orthorhombic TaGeSi [#65] | HISS+SOC | volume 15.1 Å^3/atom
CaNiSi2 [R-3m] | r2SCAN | density 3.701 g/cc | average nearest-neighbor distance 2.497 Å | lattice constant a 3.858 Å | c 16.18 Å | average distance from the Ca site to its 20 nearest neighbors 3.448 Å